First-principles data

Task: estimate the HSE06 ΔSCF on r2SCAN geometries result for a Ga atom (neighbours O at 1.84, 1.85 and 1.88 Å; H at 1.54 Å; nearest metal Zn at 3.11 Å; 1.54 Å from the defect) at interstitial H (charge -1; as H on metal; nearest metals Ga at 1.5 Å, Ga at 2.6 Å, Ga at 2.8 Å, Ga at 3.1 Å and Zn at 3.1 Å) in amorphous GaZnO_x (Ga/Zn = 2/1) (remark: not checked against measurements; a learned potential made the glass; usually not the lowest form at this charge; includes a lasting rearrangement of the glass; without the cell's charged background, about 0.2 eV higher per unit of positive charge).
Answer: Ga 2p core-level binding energy shift relative to the Ga average in the defect-free film -0.38 eV

Q: What does LAK ΔSCF on r2SCAN geometries give for a Ga atom (neighbours O at 1.80, 1.82, 1.90 and 1.92 Å; nearest metal In at 3.00 Å) in amorphous mixed oxide of indium, gallium and zinc in the atomic proportions 2:3:1 (defect-free, melt-quenched sample 3) (remark: not checked against measurements; a learned potential made the glass)?
A: The Ga 2p core-level binding energy shift relative to the Ga average in the defect-free film is 0.02 eV.